Computed values

We ran HISS on the AuIr₂La₃Mg₃ (101̄0) surface (P6̄2m, hexagonal) (19.6 Å thick layer) and found that its calculated Eg is 0.0 eV.
When neutral antisite molybdenum on the titanium sublattice (MoTi) (12-fold site) in Mo₂WTi₃B₄ (Amm2, orthorhombic) (30-atom supercell) is calculated with OFR2, the DOS within ~0.4 eV of EF is 0.343 states/eV per atom.
When a neutral Ti vacancy (site 1 of 2) in Ti4GeC2P (P-6m2) (32-atom cell, from the pure elements) is calculated with r²SCAN, the formation energy is 5.7 eV.
When the GaAuS₂ (112̄0) surface (R3̄m, rhombohedral) (5.4 Å thick layer) is calculated with optB88-vdW (remark: doubtful: the cell's symmetry or starting geometry may have kept it from a lower structure), the valence band maximum below the vacuum level is 6.2 eV.